Relaxed structures from a DFT study of the step WCl5 → WCl4* + Cl* on bare Rh(111)

They can include metastable forms, forms that only their symmetry keeps from distorting, and reference structures, such as a clean host or a free molecule. Many lattices were held, and may come from another functional. Learned potentials proposed many of the starting structures, and made any amorphous part.

A slab (5 Cl, 64 Rh and 1 W atoms), relaxed in r2SCAN+rVV10 with the first 32 atoms held:
70
Lattice="10.7142 0 0 -5.3571 9.2788 0 0 0 20" pbc="T T F"
Rh 0 1.546 4.75
Rh 2.679 1.546 4.75
Rh 5.357 1.546 4.75
Rh 8.036 1.546 4.75
Rh -1.339 3.866 4.75
Rh 1.339 3.866 4.75
Rh 4.018 3.866 4.75
Rh 6.696 3.866 4.75
Rh -2.679 6.186 4.75
Rh 0 6.186 4.75
Rh 2.679 6.186 4.75
Rh 5.357 6.186 4.75
Rh -4.018 8.506 4.75
Rh -1.339 8.506 4.75
Rh 1.339 8.506 4.75
Rh 4.018 8.506 4.75
Rh 1.339 0.773 6.937
Rh 4.018 0.773 6.937
Rh 6.696 0.773 6.937
Rh 9.375 0.773 6.937
Rh 0 3.093 6.937
Rh 2.679 3.093 6.937
Rh 5.357 3.093 6.937
Rh 8.036 3.093 6.937
Rh -1.339 5.413 6.937
Rh 1.339 5.413 6.937
Rh 4.018 5.413 6.937
Rh 6.696 5.413 6.937
Rh -2.679 7.732 6.937
Rh 0 7.732 6.937
Rh 2.679 7.732 6.937
Rh 5.357 7.732 6.937
Rh 8.032 0.001 9.087
Rh 1.338 2.311 9.08
Rh 4.014 2.325 9.119
Rh 6.672 2.316 9.109
Rh 9.377 2.314 9.079
Rh 0.001 4.637 9.088
Rh 2.683 4.634 9.088
Rh 5.347 4.641 9.089
Rh 8.026 4.649 9.09
Rh -1.35 6.962 9.078
Rh 1.35 6.953 9.111
Rh 4.02 6.962 9.086
Rh 6.683 6.965 9.147
Rh -5.351 9.275 9.096
Rh -2.694 9.27 9.115
Rh -0.03 9.274 9.124
Rh -0.042 1.585 11.241
Rh 8.039 1.555 11.242
Rh -1.346 3.866 11.242
Rh 1.291 3.864 11.249
Rh 6.732 3.861 11.24
Rh 0.001 6.164 11.239
Rh 1.358 8.508 11.242
Rh 3.989 8.542 11.241
Rh 2.649 1.607 11.315
Rh 5.392 1.556 11.326
Rh 4.004 3.853 11.274
Rh -2.668 6.152 11.251
Rh 2.632 6.211 11.285
Rh 5.381 6.189 11.275
Rh -4.049 8.502 11.428
Rh -1.292 8.473 11.362
Cl 3.999 5.415 13.125
W 2.79 0.514 13.332
Cl -1.478 7.656 13.647
Cl 5.038 1.392 13.702
Cl -4.604 8.631 13.774
Cl 2.117 2.118 14.816

A slab (5 Cl, 64 Rh and 1 W atoms), relaxed in rev-vdW-DF2 with the first 32 atoms held:
70
Lattice="10.7142 0 0 -5.3571 9.2788 0 0 0 20" pbc="T T F"
Rh 0 1.546 4.75
Rh 2.679 1.546 4.75
Rh 5.357 1.546 4.75
Rh 8.036 1.546 4.75
Rh -1.339 3.866 4.75
Rh 1.339 3.866 4.75
Rh 4.018 3.866 4.75
Rh 6.696 3.866 4.75
Rh -2.679 6.186 4.75
Rh 0 6.186 4.75
Rh 2.679 6.186 4.75
Rh 5.357 6.186 4.75
Rh -4.018 8.506 4.75
Rh -1.339 8.506 4.75
Rh 1.339 8.506 4.75
Rh 4.018 8.506 4.75
Rh 1.339 0.773 6.937
Rh 4.018 0.773 6.937
Rh 6.696 0.773 6.937
Rh 9.375 0.773 6.937
Rh 0 3.093 6.937
Rh 2.679 3.093 6.937
Rh 5.357 3.093 6.937
Rh 8.036 3.093 6.937
Rh -1.339 5.413 6.937
Rh 1.339 5.413 6.937
Rh 4.018 5.413 6.937
Rh 6.696 5.413 6.937
Rh -2.679 7.732 6.937
Rh 0 7.732 6.937
Rh 2.679 7.732 6.937
Rh 5.357 7.732 6.937
Rh 8.03 0.003 9.097
Rh 1.337 2.313 9.093
Rh 4.014 2.323 9.131
Rh 6.672 2.316 9.12
Rh 9.375 2.316 9.094
Rh -0.003 4.639 9.097
Rh 2.681 4.636 9.1
Rh 5.347 4.641 9.101
Rh 8.026 4.649 9.1
Rh -1.35 6.963 9.092
Rh 1.348 6.955 9.118
Rh 4.017 6.961 9.1
Rh -5.354 9.277 9.11
Rh -2.695 9.27 9.128
Rh -0.029 9.275 9.134
Rh 6.683 6.965 9.153
Rh -0.038 1.582 11.261
Rh 2.65 1.605 11.327
Rh 5.39 1.555 11.343
Rh 8.039 1.555 11.262
Rh -1.346 3.867 11.262
Rh 1.294 3.865 11.265
Rh 4.005 3.852 11.289
Rh 6.729 3.864 11.259
Rh -2.668 6.157 11.269
Rh 0.001 6.168 11.254
Rh 2.633 6.209 11.302
Rh 5.38 6.19 11.291
Rh 1.356 8.509 11.26
Rh 3.991 8.537 11.259
Rh -4.047 8.503 11.441
Rh -1.296 8.48 11.376
Cl 3.996 5.411 13.149
W 2.782 0.511 13.371
Cl 5.035 1.386 13.727
Cl -1.494 7.642 13.659
Cl -4.618 8.622 13.799
Cl 2.108 2.127 14.85

A slab (5 Cl, 64 Rh and 1 W atoms), relaxed in PBEsol with the first 32 atoms held:
70
Lattice="10.7142 0 0 -5.3571 9.2788 0 0 0 20" pbc="T T F"
Rh 0 1.546 4.75
Rh 2.679 1.546 4.75
Rh 5.357 1.546 4.75
Rh 8.036 1.546 4.75
Rh -1.339 3.866 4.75
Rh 1.339 3.866 4.75
Rh 4.018 3.866 4.75
Rh 6.696 3.866 4.75
Rh -2.679 6.186 4.75
Rh 0 6.186 4.75
Rh 2.679 6.186 4.75
Rh 5.357 6.186 4.75
Rh -4.018 8.506 4.75
Rh -1.339 8.506 4.75
Rh 1.339 8.506 4.75
Rh 4.018 8.506 4.75
Rh 1.339 0.773 6.937
Rh 4.018 0.773 6.937
Rh 6.696 0.773 6.937
Rh 9.375 0.773 6.937
Rh 0 3.093 6.937
Rh 2.679 3.093 6.937
Rh 5.357 3.093 6.937
Rh 8.036 3.093 6.937
Rh -1.339 5.413 6.937
Rh 1.339 5.413 6.937
Rh 4.018 5.413 6.937
Rh 6.696 5.413 6.937
Rh -2.679 7.732 6.937
Rh 0 7.732 6.937
Rh 2.679 7.732 6.937
Rh 5.357 7.732 6.937
Rh 8.031 0.002 9.067
Rh 1.336 2.313 9.063
Rh 4.016 2.322 9.102
Rh 6.669 2.315 9.092
Rh 9.374 2.316 9.063
Rh -0.001 4.638 9.067
Rh 2.682 4.634 9.071
Rh 5.347 4.64 9.074
Rh 8.026 4.653 9.077
Rh -1.35 6.96 9.062
Rh 1.35 6.953 9.088
Rh 4.019 6.96 9.07
Rh 6.683 6.965 9.124
Rh -5.352 9.277 9.077
Rh -2.694 9.271 9.088
Rh -0.03 9.272 9.1
Rh -0.04 1.582 11.203
Rh 8.039 1.554 11.201
Rh 4.008 3.846 11.238
Rh -1.343 3.861 11.202
Rh 1.293 3.86 11.206
Rh 6.734 3.858 11.201
Rh -2.661 6.149 11.227
Rh 0.01 6.16 11.198
Rh 2.634 6.207 11.243
Rh 5.379 6.182 11.235
Rh 1.364 8.506 11.2
Rh 3.986 8.54 11.202
Rh 5.391 1.544 11.29
Rh 2.649 1.606 11.277
Rh -1.291 8.476 11.292
Rh -4.061 8.499 11.359
Cl 4 5.411 13.032
W 2.786 0.459 13.274
Cl -1.599 7.526 13.457
Cl 5.045 1.256 13.625
Cl -4.643 8.649 13.662
Cl 2.222 1.953 14.897
